First-principles data

Calculations on PbTiO2Se [Pmm2] with SevenNet-l3i5 (machine-learned potential) (remark: without LO-TO splitting) yield a highest Γ-point phonon frequency of 785 cm-1.

With MACE-MPA-0 (machine-learned potential), we obtain for Ta2B [P-3m1] a bulk modulus of 276 GPa.

With DFT-r2SCAN, we obtain for Cd4Co6MoO16 [Fmm2] a largest on-site spin moment of 2.890 μB.

With Stillinger-Weber (force field), we obtain for CdZn4SSe4 [R3m] a cell volume per atom of 23.1 Å³ per atom.

With vdW-DF, we obtain for HgSiN2 [P-6m2] an electronic DOS g(E_F) of 0.490 states/eV per atom and an average Fermi velocity of 3.165 10⁵ m/s.

With AM05, we obtain for Be12Pt [I4/mmm] (+2.25% uniaxial strain along [001], other dimensions held) an average DOS within approximately ±0.4 eV of the Fermi level of 0.154 states/eV per atom, a strain energy of 4.095 meV/atom and a σ (uniaxial, tension positive) of 6.850 GPa.

With rigid-ion Morse (force field), we obtain for argutite (GeO2) (shear strain of +6.75% between the [100] and [001] directions) a strain energy of 22.59 meV/atom and a shearing stress (τ) of 11.36 GPa.

With rVV10, we obtain for Pt2Al3 [P-3m1] (at 16 GPa) an average DOS within approximately ±0.2 eV of the Fermi level of 0.165 states/eV per atom.

With DFT-HSE06, we obtain for a sheet of BiInSe3 (+0.75% biaxial strain in its plane) (remark: doubtful) an ionization energy of 6.26 eV.

With r²SCAN+D3(BJ), we obtain for a 2D form of Bi2Se3 a CBM effective mass of 0.17 mₑ.

With DFT-PBE, we obtain for InLiO [P4/mmm] an average Fermi velocity of 7.100 10⁵ m/s.

Calculations on KLiO8Cl2 [R-3m] (at 5 GPa) with PBE0@PBE yield a calculated energy band gap of 9.12 eV.

With PBE+D3(BJ), we obtain for SnOS [P-4m2] (in the unit cell of ZrOS) a calculated energy band gap of 0.62 eV.

With DFT-PBEsol, we obtain for GeHf2N4 [Pm] a formation energy of -1.01 eV per atom.

Calculations on Ba2SnTiO6 [Fm-3m] (-2% uniaxial strain along [110]) with DFT-PBEsol (remark: doubtful) yield a harmonic mean of the directional hole effective masses of 1.042 mₑ.

With GW (G0W0 from PBEsol), we obtain for alpha-quartz SiO2 [P3221] a calculated energy band gap of 8.71 eV. In the lab, it shows a band gap of 9.0 eV (quartz, approximate).

With DFT-PBEsol, we obtain for CrGaO3 [R32] (under biaxial strain of +2.25% in the (0001) plane, other dimensions fixed) (remark: doubtful) a CBM effective mass of 2.63 mₑ.

Calculations on HfV5CN5 [P3m1] (-3.6% biaxial strain in the (0001) plane) with DFT-PBE yield an average DOS within approximately ±0.4 eV of the Fermi level of 0.531 states/eV per atom, a strain energy of 42.59 meV/atom and an avg. in-plane stress (+ = tension) of -21.26 GPa.

Calculations on Ti3Nb2N5 [R-3m] (+3.6% shear strain between [11-20] and [0001]) with DFT (LDA) yield a mean NN distance of 2.077 Å, a shortest Nb nearest-neighbour distance of 2.145 Å and a longest Nb–neighbour distance in the first coordination sphere of 2.208 Å.

With MACE-MPA-0 (machine-learned potential), we obtain for Ga2AlAsSb2 [P3m1] a formation energy of -0.23 eV per atom.

With DFT-PBE, we obtain for LaGaGe [P-6m2] an average Fermi velocity of 4.245 10⁵ m/s.

With DFT-r2SCAN, we obtain for a 2D form of NbSe2 (under an in-plane biaxial strain of +0.5%) a work function φ of 5.73 eV.

Calculations on Hg2Zn3S4Se [Imm2] (+4.5% shear strain between [100] and [010]) with mBJ yield a harmonic mean of the directional hole effective masses of 0.509 mₑ.

With DFT-PBE, we obtain for LuNi4P2 [P42/mnm] a cell volume per atom of 12.6 Å³ per atom.